First-principles data

According to r2SCAN+rVV10, Ta/Al(111) (single adatom, 1.5% biaxial tensile strain) (remark: this method missed its lab check on metal adatoms; one such structure, met by chance) has an adsorption energy from the isolated gas-phase atom, surface-incorporated or rearranged configuration of -7.557 eV.
According to PBEsol, one adsorbed iron atom at a step with a triangular microfacet (B type) on the (0001) surface of hafnium (remark: the same calculation in r2SCAN+rVV10 missed its lab check on metal adatoms; functionals disagree on its spin; one such structure, met by chance) has an adsorption energy from the isolated gas-phase atom, surface-incorporated or rearranged configuration of -5.892 eV.